We ran PET-OMat-S (machine-learned potential) on monoclinic MgAlPO₅ (P2₁/c) (remark: without LO-TO splitting) and found that its highest-frequency Γ mode without LO–TO splitting is 1140 cm⁻¹. We ran DFT (LDA) on hexagonal CdCePd (P6̄2m) and found that its density of states within about 0.2 eV of the Fermi energy is 2.620 states/eV per atom, its spin polarization near E_F is 57.36 % and its largest atomic spin magnetic moment is 0.516 Bohr magnetons. When rock-salt cesium hydride is calculated with DFT-PBEsol, the mean high-frequency relative permittivity is 3.296, the long-wavelength index of refraction (isotropic average) is 1.816 and the birefringence n_∥ − n_⊥ relative to the optic axis is 0.000. In experiments on CsH (Fm-3m), the refractive index is 1.28 (at 589 nm). When monoclinic SnSi₇ (Pm) (biaxial ε_∥ = -0.75%, (100) plane) is calculated with PET-OMat-S (machine-learned potential) (remark: without LO-TO splitting), the highest-frequency Γ mode without LO–TO splitting is 493 cm⁻¹.